Simulation summary

formula & space group & case & functional & remark & result \\
\hline
HfSiO₄ & I4₁/amd, no. 141 & N–N defect pair (N_{O}–N_{O}), most stable configuration of each charge state & r2SCAN meta-GGA & not checked against measurements & relaxation volume of the defect with charge 0 1.7 Å3; slope of the defect formation energy versus biaxial strain in the (001) plane (tensile positive) for charge state 0 34 meV/%; strain sensitivity of the defect formation energy under [100] uniaxial tensile stress, signed minimum over orientations (q = 0) -11 meV/%; strain derivative of the defect formation energy for uniaxial stress along [100] (tensile strain positive), charge state 0, maximum over defect orientations 44 meV/% \\
4H-SiC & P63mc & B on C's site next to Ge on Si's site, in its lowest form at each charge & r2SCAN meta-GGA & not checked against measurements & relaxation volume of the defect with charge 0 7.6 Å3; slope of the defect formation energy versus biaxial strain in the (001) plane (tensile positive) for charge state 0 -156 meV/%; strain sensitivity of the defect formation energy under [100] uniaxial tensile stress, signed minimum over orientations (q = 0) -102 meV/%; strain derivative of the defect formation energy for uniaxial stress along [100] (tensile strain positive), charge state 0, maximum over defect orientations -9 meV/% \\
AlN & - & Hf–Ge defect pair (Hf_{Al}–Ge_{Al}), most stable configuration of each charge state & DD-r²SCAN & not checked against measurements & relaxation volume for q = -2, EF at the VBM 17.6 Å3; relaxation volume at charge -2, Fermi level at the bottom of the conduction band 3.6 Å3; formation energy shift per percent of tensile biaxial (001) strain, q = -2, at EF = EV -524 meV/%; minimum ∂E_form/∂ε over orientations, uniaxial tension along [100] with lateral relaxation, charge state -2, Fermi level at Ev -192 meV/%; strain coefficient of the formation energy (tension positive) for uniaxial loading along [100] with free lateral relaxation, most positive over orientations, charge -2, Fermi level at EV -176 meV/% \\
GaSb & - & Ga antisite on the Sb site (Ga_{Sb}), most stable configuration of each charge state & HSE06 hybrid DFT & not checked against measurements & relaxation volume for q = -2, EF at the VBM -7.2 Å3; relaxation volume at charge -2, Fermi level at the bottom of the conduction band -56.2 Å3; formation energy shift per percent of tensile biaxial (001) strain, q = -2, at EF = EV 28 meV/%; strain coefficient of the formation energy for uniaxial stress along [110], tension positive, charge state q = -2, EF = VBM 13 meV/% \\
GaAs & - & Ga–B defect pair (Ga_{As}–B_{Ga}), most stable configuration of each charge state & r2SCAN meta-GGA & - & relaxation volume for q = +1, EF at the VBM -13.7 Å3; relaxation volume at charge +1, Fermi level at the bottom of the conduction band 4.1 Å3; lowest (most negative or least positive) strain derivative of the formation energy among defect orientations, (001) biaxial tension, charge state +1, Fermi level at the valence band maximum 57 meV/%; (dE_f/dε_∥)_max over orientations, (001) biaxial strain, tension positive, q = +1, EF = E_VBM 78 meV/%; minimum ∂E_form/∂ε over orientations, uniaxial tension along [110] with lateral relaxation, charge state +1, Fermi level at Ev -3 meV/%; strain coefficient of the formation energy (tension positive) for uniaxial loading along [110] with free lateral relaxation, most positive over orientations, charge +1, Fermi level at EV 79 meV/% \\
HfO₂ & Pca2₁, no. 29 & H–Ta defect pair (Hᵢ–Ta_{Hf}), most stable configuration of each charge state & HSE06 hybrid DFT & the pair may not be bound; not checked against measurements & relaxation volume for q = +2, EF at the VBM -1.2 Å3; relaxation volume at charge +2, Fermi level at the bottom of the conduction band 1.6 Å3; formation energy shift per percent of tensile biaxial (001) strain, q = +2, at EF = EV 20 meV/%; strain coefficient of the formation energy for uniaxial stress along [100], tension positive, charge state q = +2, EF = VBM -45 meV/% \\
Ge & - & Sn–C defect pair (Sn_{Ge}–C_{Ge}), most stable configuration of each charge state & HSE06 hybrid DFT & - & relaxation volume of the defect with charge 0 -17.5 Å3; slope of the defect formation energy versus biaxial strain in the (001) plane (tensile positive) for charge state 0 103 meV/%; strain sensitivity of the defect formation energy under [110] uniaxial tensile stress, signed minimum over orientations (q = 0) 46 meV/%; strain derivative of the defect formation energy for uniaxial stress along [110] (tensile strain positive), charge state 0, maximum over defect orientations 55 meV/% \\
alpha-quartz GeO₂ & P3₁21, no. 152 & Cl interstitial defect (Clᵢ), at the global minimum of its migration energy profile & HSE06 hybrid DFT & not checked against measurements & relaxation volume for q = +1, EF at the VBM 16.3 Å3; relaxation volume at charge +1, Fermi level at the bottom of the conduction band 25.3 Å3 \\